Calculated properties

CsGeO6I (P312); HSE06; formation energy: -1.1 eV/atom
K2NaGeOF5 (I4mm), ε_biax = +2.25% in the (110) plane; MACE-MPA-0+D3(BJ) (machine-learned potential); energy relative to the unstrained cell: 3.680 meV/atom; mean in-plane stress, positive in tension: 1.708 GPa
TiRhCoGa intermetallic (I-4m2); HSE06; computed band gap: 0.0 eV
Sr4CaZn intermetallic (P4/mmm), -3.6% biaxial (001) strain at constant perpendicular cell length; WC; density of states within about 0.2 eV of the Fermi level: 1.108 states/eV per atom